silicon dangling bond with two N neighbors and one O neighbor, near the interface between Si(001) and Si4O5N2, 1.9 Å into the amorphous Si4O5N2 from interface 1, total charge 0, reaction: Si• + H2S → Si-SH + H; LC-ωPBE (remark: one path at one site in one model; not checked against measurements); ΔEIS vs. DB⁰ + H2S(g) 0.10 eV; apparent activation energy relative to the separated neutral dangling bond and gas-phase H2S 0.77 eV; final-state energy relative to the isolated neutral dangling bond and gas-phase H2S 0.63 eV
a Si dangling bond (backed by two O and one Si) near the interface of SiO2 on Si0.75Ge0.25(110) strained to Si, 1.4 Å into the amorphous SiO2 from interface 1, total charge 0, reaction: Si• + H2S → Si-SH + H; LC-ωPBE (remark: one path at one site in one model; the bonds that change differ from those named; the released atom ends up bonded, not free; an end point may not be fully relaxed; the path dips below its start; not checked against measurements); ΔEIS vs. DB⁰ + H2S(g) 0.74 eV